Formula	Symmetry	System	Theory	Remark	Result
BaIrF6	R-3m	-	DFT-PBEsol	-	wavenumber of the lowest-lying optical phonon at the Brillouin zone centre (negative if imaginary) -25.45 cm^-1
TaVN2	P-6	-	DFT-PBEsol	-	wavenumber of the lowest-lying optical phonon at the Brillouin zone centre (negative if imaginary) 132.7 cm^-1
trigonal La4Sc2O9	P-3m1	-	DFT-PBEsol	-	wavenumber of the lowest-lying optical phonon at the Brillouin zone centre (negative if imaginary) 49.41 cm^-1; average electronic part of the relative permittivity 5.060; mean long-wavelength refractive index 2.249; optical birefringence (extraordinary minus ordinary) -0.039
Rh5CuAl4	P4/mmm	-	PET-OMat-S (machine-learned potential)	-	wavenumber of the lowest-lying optical phonon at the Brillouin zone centre (negative if imaginary) 72.45 cm^-1
trigonal La2AgGa3	P3m1	-	PET-OMAD-S (machine-learned potential)	-	wavenumber of the lowest-lying optical phonon at the Brillouin zone centre (negative if imaginary) 79.76 cm^-1
monoclinic K2Li2PtO4	C2/m	uniaxial [001] strain of +1%	DFT-PBEsol	-	wavenumber of the lowest-lying optical phonon at the Brillouin zone centre (negative if imaginary) 84.60 cm^-1
Mg2Cd2Se2TeS	P1	-	DFT-r2SCAN	-	wavenumber of the lowest-lying optical phonon at the Brillouin zone centre (negative if imaginary) 52.79 cm^-1
tetragonal Ti3Pd5	P4/mmm	biaxially strained by +1.5% in the (001) plane	MEAM (force field)	-	wavenumber of the lowest-lying optical phonon at the Brillouin zone centre (negative if imaginary) 78.71 cm^-1
Au2CdZn3AlGaS8	P1	-	DFT-r2SCAN	-	wavenumber of the lowest-lying optical phonon at the Brillouin zone centre (negative if imaginary) 30.22 cm^-1; average electronic part of the relative permittivity 6.014; mean long-wavelength refractive index 2.452
Ca2AsPS6	R3	-	rVV10	-	wavenumber of the lowest-lying optical phonon at the Brillouin zone centre (negative if imaginary) 42.15 cm^-1
rhombohedral CdHg2Zn2Te5	R3m	-	DFT-r2SCAN	-	wavenumber of the lowest-lying optical phonon at the Brillouin zone centre (negative if imaginary) 17.95 cm^-1
rhombohedral CdSrICl3	R3m	-	PET-OMat-S (machine-learned potential)	doubtful: it relaxed to a cell whose proportions differ from the given one's by over 8%	wavenumber of the lowest-lying optical phonon at the Brillouin zone centre (negative if imaginary) 34.71 cm^-1